First-principles data

* CdMgTeSe in R3m, No. 160, temperature: 300: HSE06 HSE06 κph(300 K) along the crystallographic c axis from the Peierls–Boltzmann equation 6.83 W/(m K)
* ordered In₀.₁₂₅Ga₀.₈₇₅N in Cm, No. 8: strained cells' stresses (r²SCAN) longitudinal modulus CL as entered in AMSET 322 GPa
* Sb2Se3 in Pnma: a photodiode's simulation (drift-diffusion, with HSE06's gap and AMSET on r²SCAN's bands) PD bandwidth 1.19 GHz, bandwidth-efficiency product (BEP) 1.19 GHz, saturation current density J_sat 338.3 A/cm², QE (λ = 670 nm) 100 %
* Pt₅Mn in Cmmm, No. 65, (131) surface plane: r²SCAN surface energy per unit area 1.74 J/m²